[DFT-r2SCAN] CaAlTaO5 in C2/c: incompressibility = 121 GPa
[r2SCAN+rVV10] C4 Ru1 Sc3 in Immm: shear modulus G = 124 GPa, E = 307 GPa
[DFT-r2SCAN] Al1 Fe2 Pt3 in C2/m: crystal density = 14.28 g/cm^3, energy above the convex hull of competing phases = 7 meV per atom, cohesive energy per atom = 5.58 eV atom⁻¹, DOS at the Fermi level = 0.37 per eV per atom
[DFT-r2SCAN] In2 Mg1 N2 in P6_3/mmc: crystal density = 6.44 g/cm^3, energy above the convex hull of competing phases = 7 meV per atom, cohesive energy per atom = 3.57 eV atom⁻¹
[DFT-r2SCAN] Sc2Ni3P4 in P-4m2: incompressibility = 153 GPa
[r2SCAN+U] MgV2O5 in Pmmn: crystal density = 3.70 g/cm^3
[DFT-r2SCAN] Ag1 N40 Si29 in Pm: volume = 11 Å^3/atom
[r2SCAN+rVV10] As3 Sb1 Te6 in P2_1/m: crystal density = 6.06 g/cm^3, energy above the convex hull of competing phases = 13 meV per atom, cohesive energy per atom = 2.72 eV atom⁻¹